DFT results

crystal & space group & method & result \\
\hline
Ca$_3$Ni$_2$Zn$_7$ & #166 & r²SCAN & average volume per atom 17.4 Å^3/atom \\
RbCrCl$_3$ & #15 & r2SCAN+U+rVV10 & average Rb Bader charge 0.88 e; average Cr Bader charge 1.36 e; average Cl Bader charge -0.75 e \\
Ba$_3$Au$_2$Ga$_4$ & #12 & r²SCAN & λ at the reflectance dip 460 nm; reflectivity at the dip 34 % \\
C20H20CoN2O8 & P-1 & r2SCAN+rVV10 & main component V$_{zz}$ of the EFG tensor at N -7.36 ×10²¹ V/m²; asymmetry parameter η of the N EFG tensor 0.26; absolute value of eQV_zz/h at the nitrogen nucleus 3.64 MHz; highest nuclear quadrupole resonance frequency of nitrogen 2.96 MHz; main component V$_{zz}$ of the EFG tensor at Co -13.1 ×10²¹ V/m²; asymmetry parameter η of the Co EFG tensor 0.71 \\
C18H20N2S2 & P-1 & r2SCAN+rVV10 & main component V$_{zz}$ of the EFG tensor at N -9.33 ×10²¹ V/m²; asymmetry parameter η of the N EFG tensor 0.27; absolute value of eQV_zz/h at the nitrogen nucleus 4.61 MHz; highest nuclear quadrupole resonance frequency of nitrogen 3.77 MHz; main component V$_{zz}$ of the EFG tensor at S -22.7 ×10²¹ V/m²; asymmetry parameter η of the S EFG tensor 0.80 \\
LiAs (lithium monoarsenide) & #14 & r²SCAN & bulk-to-shear modulus ratio 1.72; longitudinal sound velocity 4.00 km s⁻¹; transverse acoustic velocity 2.29 km s⁻¹; v$_m$ 2.54 km s⁻¹; Debye temperature (Θ$_D$) 288 K; minimum lattice thermal conductivity κ$_{min}$ 0.69 W m-1 K-1 \\
Co$_3$Sn$_2$S$_2$ & #166 & r²SCAN & mean Co Bader volume 11.5 Å³; mean Sn Bader volume 18.5 Å³; mean S Bader volume 18.1 Å³ \\
CaIn$_8$ & #139 & r²SCAN & reflectivity at 450 nm 87 %; reflectivity at 550 nm 87 %; reflectivity at 633 nm 86 %; reflectivity at 650 nm 86 % \\
C12H16Cl4N2Pd & C2/m & HSE & calculated smallest valence-to-conduction band separation at the same k-point 3.55 eV; calculated band gap in the presence of spin-orbit coupling 3.43 eV \\
Ca$_2$RhSn$_8$ & #123 & r²SCAN & B$_0$ 60 GPa \\
CuGa$_2$ & #140 & r²SCAN & shortest Cu–Cu distance 2.45 Å; nearest-neighbour bond length d(Cu–Ga) 2.59 Å \\
RbSrBeCl$_5$ & #15 & r2SCAN+rVV10 & VB1–VB2 splitting 0.00 eV \\